Calculated properties

Q: What does RPBE give for Ni at the Σ9 (111)/(-1-15)[1-10] ATGB of fcc Cu (area per solute atom of 1.00 nm²) (remark: only its sign in r2SCAN was checked against measurements)?
A: The Rice-Wang change in work of separation per solute atom, solute at its most stable site on either fracture surface (negative if embrittling) is 0.00 eV.